- [MoO₃(H₃SiO₄)]⁻ in aqueous solution, tetrahedral, singlet, ligand bound by 1 O, protonated at O ×3; ligand, in any protonation state: silicate: B3LYP-D4/C-PCM with no outer waters harmonic frequency of the highest-energy normal mode 3818 cm-1
- diamond cubic Si (Fd3̄m), zinc on a lattice site adjacent to germanium on a lattice site (ZnSi–GeSi), charge -1, spin 1/2, about Cs symmetry, nucleus: Zn with 3 Si at 2.35 Å and 1 Ge at 2.55 Å, part of the defect, 2.55 Å from the atom with the most spin: PBEsol on HSE06 geometries (remark: sensitive to the k-mesh; the isotropic part lacks core polarization) ⁶⁷Zn Fermi contact parameter a 1.69 MHz, axial hyperfine parameter b(⁶⁷Zn) (where A∥ = a + 2b) 7.34 MHz
- dangling bond on a silicon atom with two nitrogen and one oxygen nearest neighbors, in the vicinity of the Si₄O₅N₂/Si(001) interface, 1.9 Å into the amorphous Si4O5N2 from interface 1, total charge +1, reaction: Si-H + H on an anion → bare Si + H2: r2SCAN (remark: one path at one site in one model; the bonds that change differ from those named; not checked against measurements) transition-state energy relative to the isolated neutral dangling bond, gas-phase H₂ and a hole at the Si valence-band maximum 0.20 eV, E_final − [E(isolated DB⁰) + E(H₂, gas) + E(h⁺ at Si VBM)] -0.77 eV
- Sr-doped polar orthorhombic ZrO₂ (Pca2₁) with Sr on 3.12% of cation sites and charge-compensating vacancies on 1.56% of O sites, (111) layer strained biaxially by +1%, random alloy modelled by a single Zr₃₁SrO₆₃ SQS, no domain walls, long axis as 1 and polarization direction as 3, fluorite taken as the nonpolar reference: PBEsol (remark: not checked against measurements) effective piezoelectric coefficient d33,f of a clamped film along the film normal -1.87 pm/V
- B1 MgO, potassium-on-magnesium substitution (KMg): HSE06 (remark: not checked against measurements) zero-phonon line for electron capture in charge state 0 5.99 eV, Franck–Condon relaxation energy on electron trapping by the 0 charge state 1.03 eV, mean phonon energy E_ph for capture of an electron by the 0 charge state 68 meV, lower limit of the Huang-Rhys parameter for electron capture at q = 0 15.0, classical electron capture barrier ΔE_b (initial charge 0) 5.98 eV, peak photon energy emitted if electron capture by the 0 charge state is radiative 4.96 eV
- (CH₃)₃CN adlayer on the Si-terminated Mo₃Si(110) surface, lateral cell area: 1.35 nm²: RPBE//rev-vdW-DF2 (remark: not checked against measurements) adlayer energy of formation normalized per adsorbate, 0.7 adsorbates per nm², reference gases CH₄, NH₃ and H₂ 3.60 eV, adlayer energy of formation normalized per adsorbate, 1.5 adsorbates per nm², reference gases CH₄, NH₃ and H₂ 3.61 eV, adlayer energy of formation normalized per adsorbate, 2.2 adsorbates per nm², reference gases CH₄, NH₃ and H₂ 3.67 eV, adlayer energy of formation normalized per adsorbate, 3.0 adsorbates per nm², reference gases CH₄, NH₃ and H₂ 4.01 eV, adlayer energy of formation normalized per adsorbate, 3.7 adsorbates per nm², reference gases CH₄, NH₃ and H₂ 4.56 eV
- the third transition state in the aqueous cleavage of the Si-N bond of Si(NHSiH3)2(OH)-NHSiH3 (a cluster model of silicon nitride) by OH⁻ with N(CH3)4⁺, 3 further explicit waters, etchant at 1 mol/L, its parts already together, associative path; at this point: Si-N breaks: ωB97M-V/SMD//B3LYP-D4 WBI of the Si–N bond to the leaving group 0.17, IAO charge on the central Si atom 1.79 e, partial charge on the leaving nitrogen from intrinsic atomic orbital analysis -0.99 e
- Ta at the Σ11 (113)[1-10] symmetric tilt grain boundary in fcc Ir, substituting for Ir, 1.17 solute atoms per nm²: PBEsol + Landauer transport (remark: the same calculation in r2SCAN missed its lab check on pure metals' clean boundaries; may not be converged) additional specific resistance due to the solute 0.072 fΩ m², specific resistance 0.351 fΩ m², average probability of electron reflection 41.8 %, G/A (Landauer) 1.194 ×10¹⁵ S/m²